Calculated properties

ZrO₂ in space group Pca2₁ (No. 29) ((001) film, biaxial strain ε = +1%, uniform switching, spacer layer becoming polar and polar layer becoming spacer) was studied in RPA@r2SCAN on r2SCAN+rVV10 geometries (remark: not checked against measurements), where its switching barrier equals 48.3 meV per formula unit.
polar orthorhombic (Pca21) ZrO2 with Y on 6.25% of the cation sites and Ta on 6.25% of the cation sites ((001) film at 0% biaxial strain, one quasi-random Zr28Y2Ta2O64 cell, uniform polarization reversal through the tetragonal structure) was studied in r2SCAN+rVV10 (remark: not checked against measurements; probably an upper bound), where its switching barrier equals 39.6 meV per formula unit.
Within r2SCAN+rVV10, Hf₀.₅Zr₀.₅O₂:Ga (Pca2₁, 6.25% cation-site substitution, 1.56% of O sites vacant for charge balance) ((111) film, +1% biaxial strain, Hf₁₅Zr₁₅Ga₂O₆₃ SQS cell, homogeneous polarization switching via Pbcm with O crossing the cation planes) (remark: not checked against measurements) is found to have a switching barrier of 150.8 meV per formula unit, an energy of the reversed state relative to the start, with the dopants left in place of 9.6 meV per formula unit, a spontaneous polarization (half the charge switched along c) of 72.6 μC/cm² and a spontaneous polarization (normal to the film) of 41.8 μC/cm².
Hf₀.₅Zr₀.₅O₂:Yb (Pca2₁, 12.5% cation-site substitution, 3.12% of O sites vacant for charge balance) (fully relaxed, one Hf₁₄Zr₁₄Yb₄O₆₂ SQS, lowest unconstrained polarization switching pathway found for 32 f.u.) was studied in DFT (r2SCAN) (remark: not checked against measurements), where its switching barrier equals 36.6 meV per formula unit.
Within r2SCAN+rVV10, wurtzite GaN alloyed with Lu at 16.7% of the cation sites ((0001) film, biaxial strain ε = +2%, one Ga₄₀Lu₈N₄₈ quasirandom cell, lowest-lying unconstrained +P to −P path found, 48 f.u.) (remark: not checked against measurements) is found to have a switching barrier of 87.0 meV per formula unit.
Hf₀.₅Zr₀.₅O₂:Ca (Pca2₁, 6.25% cation-site substitution, 3.12% of O sites vacant for charge balance) (fully relaxed, one Hf₁₅Zr₁₅Ca₂O₆₂ SQS, lowest unconstrained polarization switching pathway found for 32 f.u.) was studied in DFT-LDA (remark: not checked against measurements), where its switching barrier equals 27.0 meV per formula unit.
polar orthorhombic (Pca21) HfO2 with Zr on 25% of the cation sites (stress-free, one quasi-random Hf24Zr8O64 cell, uniform polarization reversal with oxygen crossing the cation planes, through Pbcm) was studied in r2SCAN+rVV10 (remark: not checked against measurements), where its switching barrier equals 157.8 meV per formula unit, its energy of the reversed state relative to the start, with the dopants left in place equals 0.0 meV per formula unit and its spontaneous polarization (half the charge switched along c) equals 67.8 μC/cm².
charge-compensated wurtzite GaN with 4.17% of the cation sites and 4.17% of the N sites vacant (zero stress, Ga₄₆N₄₆ supercell, lowest-energy unconstrained polarization switching path found for 48 formula units) was studied in DFT (PBEsol) (remark: not checked against measurements), where its switching barrier equals 82.4 meV per formula unit.
Within DFT-LDA, Y,Nb-codoped polar orthorhombic ZrO₂ (Pca2₁) with 6.25% Y and 6.25% Nb on the cation sites ((001) epitaxial film, biaxial strain of 0%, alloy modelled by one Zr₂₈Y₂Nb₂O₆₄ SQS, spatially uniform switching via a tetragonal structure) (remark: not checked against measurements) is found to have a switching barrier of 31.0 meV per formula unit, an energy of the reversed state relative to the start, with the dopants left in place of -3.2 meV per formula unit and a spontaneous polarization (half the charge switched along c) of 56.0 μC/cm².
polar orthorhombic (Pca21) Hf0.5Zr0.5O2 with B on 6.25% of the cation sites and compensating vacancies on 1.56% of the O sites (stress-free, one quasi-random Hf15Zr15B2O63 cell, uniform polarization reversal with oxygen crossing the cation planes, through Pbcm) was studied in DFT (r2SCAN) (remark: not checked against measurements), where its switching barrier equals 235.9 meV per formula unit, its energy of the reversed state relative to the start, with the dopants left in place equals 18.0 meV per formula unit and its spontaneous polarization (half the charge switched along c) equals 75.9 μC/cm².
polar o-Hf₀.₅Zr₀.₅O₂ co-doped with cation-site Gd (3.12%) and anion-site F (1.56%) (fully relaxed, one Zr₁₆Hf₁₅GdO₆₃F SQS, lowest unconstrained polarization switching pathway found for 32 f.u.) was studied in DFT-LDA (remark: not checked against measurements), where its switching barrier equals 54.0 meV per formula unit.
Within HSE06 on r2SCAN+rVV10 geometries, wurtzite AlN with La on 8.33% of the cation sites (stress-free, one quasi-random Al44La4N48 cell, lowest unconstrained path found for polarization reversal in 48 formula units) (remark: not checked against measurements) is found to have a switching barrier of 52.2 meV per formula unit.
Within HSE06 on r2SCAN+rVV10 geometries, wurtzite ZnO alloyed with Mg at 50% of the cation sites ((0001) film, biaxial strain ε = +2%, one Zn₂₄Mg₂₄O₄₈ quasirandom cell, lowest-lying unconstrained +P to −P path found, 48 f.u.) (remark: not checked against measurements) is found to have a switching barrier of 50.1 meV per formula unit.
Within DFT-LDA, polar orthorhombic (Pca21) Hf0.5Zr0.5O2 with La on 6.25% of the cation sites and compensating vacancies on 1.56% of the O sites ((001) film at +2% biaxial strain, one quasi-random Hf15Zr15La2O63 cell, uniform polarization reversal with oxygen crossing the cation planes, through Pbcm) (remark: not checked against measurements) is found to have a switching barrier of 135.8 meV per formula unit, an energy of the reversed state relative to the start, with the dopants left in place of 5.9 meV per formula unit and a spontaneous polarization (half the charge switched along c) of 66.9 μC/cm².
Hf₀.₅Zr₀.₅O₂ in the polar orthorhombic Pca2_1 structure with Gd replacing 6.25% and Ge replacing 3.12% of the cations, charge-balanced by vacancies on 1.56% of the O sites (fully relaxed, one Zr₁₅Hf₁₄Gd₂GeO₆₃ SQS, lowest unconstrained polarization switching pathway found for 32 f.u.) was studied in r2SCAN+rVV10 (remark: not checked against measurements), where its switching barrier equals 29.8 meV per formula unit.
wurtzite Ga₀.₇₅Sc₀.₂₅N:O with 12.5% anion-site substitution and 4.17% of cation sites vacant for charge compensation (no applied stress, one quasirandom Ga₃₄Sc₁₂N₄₂O₆ supercell, single-domain homogeneous reversal by way of the h-BN-type structure) was studied in DFT (PBEsol) (remark: not checked against measurements), where its switching barrier equals 219.8 meV per formula unit and its energy of the reversed state relative to the start, with the dopants left in place equals 6.4 meV per formula unit.
Within DFT (PBEsol), Sc,Ta-codoped polar orthorhombic HfO₂ (Pca2₁) with 6.25% Sc and 6.25% Ta on the cation sites (zero stress, one Hf₂₈Sc₂Ta₂O₆₄ SQS supercell, coherent switching, oxygen moving across the cation planes, Pbcm pathway) (remark: not checked against measurements) is found to have a switching barrier of 162.5 meV per formula unit, an energy of the reversed state relative to the start, with the dopants left in place of 0.6 meV per formula unit and a spontaneous polarization (half the charge switched along c) of 67.9 μC/cm².
Within DFT-LDA, polar o-HfO₂ co-doped with cation-site Ta (12.5%) and anion-site N (6.25%) (fully relaxed, one Hf₂₈Ta₄O₆₀N₄ SQS, lowest unconstrained polarization switching pathway found for 32 f.u.) (remark: not checked against measurements) is found to have a switching barrier of 59.2 meV per formula unit.
polar orthorhombic (Pca21) HfO2 with Zr on 75% of the cation sites (stress-free, one quasi-random Zr24Hf8O64 cell, uniform polarization reversal with the polar and spacer layers swapping roles) was studied in r2SCAN+rVV10 (remark: not checked against measurements; another path to the same state is lower), where its switching barrier equals 103.1 meV per formula unit.
Within HSE06 on r2SCAN+rVV10 geometries, HfO₂ in space group Pca2₁ (No. 29) ((111) orientation, +1% biaxial strain, uniform P reversal, +P → tetragonal → -P) (remark: not checked against measurements) is found to have a switching barrier of 78.4 meV per formula unit.
Within DFT (r2SCAN), wurtzite Al0.67Sc0.33N with La on 12.5% of the cation sites (stress-free, one quasi-random Al26Sc16La6N48 cell, uniform polarization reversal through the layered hexagonal structure) (remark: not checked against measurements) is found to have a switching barrier of 144.3 meV per formula unit, an energy of the reversed state relative to the start, with the dopants left in place of 21.2 meV per formula unit and a spontaneous polarization (half the charge switched along c) of 101.1 μC/cm².
Within HSE06 on r2SCAN+rVV10 geometries, ZrO₂:Cd (Pca2₁, 6.25% cation-site substitution, 3.12% of O sites vacant for charge balance) (unstressed, one Zr₃₀Cd₂O₆₂ SQS, uniform polarization inversion, polar → tetragonal → reversed polar) (remark: not checked against measurements) is found to have a switching barrier of 30.3 meV per formula unit.
Hf₀.₅Zr₀.₅O₂:Pb (Pca2₁, 3.12% cation-site substitution, 1.56% of O sites vacant for charge balance) (all stresses relaxed to zero, one SQS model Zr₁₆Hf₁₅PbO₆₃, homogeneous (not domain-wall) switching with polar and spacer layers swapped) was studied in DFT (r2SCAN) (remark: not checked against measurements; another path to the same state is lower), where its switching barrier equals 73.6 meV per formula unit.
Within DFT (r2SCAN), wurtzite Al0.83Sc0.17N with Lu on 2.08% of the cation sites (stress-free, one quasi-random Al39Sc8LuN48 cell, lowest unconstrained path found for polarization reversal in 48 formula units) (remark: not checked against measurements) is found to have a switching barrier of 75.9 meV per formula unit.
Within DFT (PBEsol), polar orthorhombic (Pca21) Hf0.5Zr0.5O2 with Gd on 6.25% of the cation sites and compensating vacancies on 1.56% of the O sites ((001) film at +1% biaxial strain, one quasi-random Hf15Zr15Gd2O63 cell, uniform polarization reversal with the polar and spacer layers swapping roles) (remark: not checked against measurements) is found to have a switching barrier of 30.8 meV per formula unit, an energy of the reversed state relative to the start, with the dopants left in place of 15.2 meV per formula unit and a spontaneous polarization (half the charge switched along c) of 45.4 μC/cm².
Within DFT (PBEsol), Hf₀.₅Zr₀.₅O₂ in the polar orthorhombic Pca2_1 structure with Y replacing 6.25% and Gd replacing 6.25% of the cations, charge-balanced by vacancies on 3.12% of the O sites (fully relaxed, one Hf₁₄Zr₁₄Y₂Gd₂O₆₂ SQS, lowest unconstrained polarization switching pathway found for 32 f.u.) (remark: not checked against measurements) is found to have a switching barrier of 62.5 meV per formula unit.
Within HSE06 on r2SCAN+rVV10 geometries, wurtzite Ga₀.₇₅Sc₀.₂₅N alloyed with La at 16.7% of the cation sites (no applied stress, one quasirandom Ga₂₈Sc₁₂La₈N₄₈ supercell, single-domain homogeneous reversal by way of the h-BN-type structure) (remark: not checked against measurements) is found to have a switching barrier of 219.3 meV per formula unit.
Within DFT (r2SCAN), wurtzite Al₀.₇₅Sc₀.₂₅N with 12.5% Mg on the cation sublattice compensated by V_N on 4.17% of N sites (fully relaxed, one Al₃₀Sc₁₂Mg₆N₄₆ SQS, lowest unconstrained polarization switching pathway found for 48 f.u.) (remark: not checked against measurements) is found to have a switching barrier of 43.1 meV per formula unit.
Within HSE06 on r2SCAN+rVV10 geometries, wurtzite GaN alloyed with Ca and Hf at 25% and 25% of the cation sites, respectively (no applied stress, one quasirandom Ga₂₄Ca₁₂Hf₁₂N₄₈ supercell, single-domain homogeneous reversal by way of the h-BN-type structure) (remark: not checked against measurements) is found to have a switching barrier of 137.7 meV per formula unit.
Within r2SCAN+rVV10, polar orthorhombic (Pca21) Hf0.5Zr0.5O2 ((111) film at +1% biaxial strain, one quasi-random Hf16Zr16O64 cell, lowest unconstrained path found for polarization reversal in 32 formula units) (remark: not checked against measurements) is found to have a switching barrier of 55.5 meV per formula unit.
Within r2SCAN+rVV10, wurtzite GaN alloyed with Sc at 4.17% of the cation sites (fully relaxed, one Ga₄₆Sc₂N₄₈ SQS, lowest unconstrained polarization switching pathway found for 48 f.u.) (remark: not checked against measurements) is found to have a switching barrier of 116.2 meV per formula unit.
wurtzite AlN alloyed with Sc at 27.1% of the cation sites ((0001) film, 0% biaxial strain, Al₃₅Sc₁₃N₄₈ SQS cell, homogeneous polarization switching via the h-BN-like structure) was studied in DFT (PBEsol) (remark: not checked against measurements), where its switching barrier equals 231.1 meV per formula unit and its energy of the reversed state relative to the start, with the dopants left in place equals 2.6 meV per formula unit.